First-principles data

the gas-phase silylation IrCl(CO)3 + Si2Cl6 → Ir(SiCl3)(CO)3 + SiCl4
functional: ωB97X-D3(BJ)
transition-state entropy at 298 K and 1 bar (relative to the separated reactants, singlet path, step 2 of 2): -204.1 J/(mol K)
zero-point contribution to the transition-state enthalpy (relative to the separated reactants, singlet path, step 2 of 2): 1.9 kJ/mol

the gas-phase protolysis Ir(hfac)(CO)2 + N2H4 → Ir(NH2NH)(CO)2 + Hhfac, Hhfac: hexafluoroacetylacetone (enol), hfac: hexafluoroacetylacetonate
functional: ωB97X-D3(BJ)
transition-state entropy at 298 K and 1 bar (relative to the separated reactants, singlet path, step 1 of 2): -170.8 J/(mol K)
zero-point contribution to the transition-state enthalpy (relative to the separated reactants, singlet path, step 1 of 2): 5.8 kJ/mol